DFT results

CaSe4Br6 in P-1 was studied in r2SCAN+rVV10, where its conduction-band density-of-states effective mass equals 3.0 m_e, its effective density of states in the conduction band at 300 K equals 1.3e+20 cm⁻³, its gap to the next-higher conduction band equals 0.06 eV, its hole eff. mass equals 1.7 m_e, its hole density-of-states effective mass equals 2.8 m_e and its valence band effective density of states Nv at 300 K equals 1.2e+20 cm⁻³.